Calculated properties

At the GGA-PBEsol level, cubic Sc3GaO (space group Pm-3m, cubic) shows an atomic volume of 15.9 Å³/atom.